Simulation summary

Al₂NP [Pmn2₁, orthorhombic], under biaxial strain of +3% in the (001) plane
functional: evGW0@r²SCAN
calculated lowest direct band-gap energy E_dir: 1.498 eV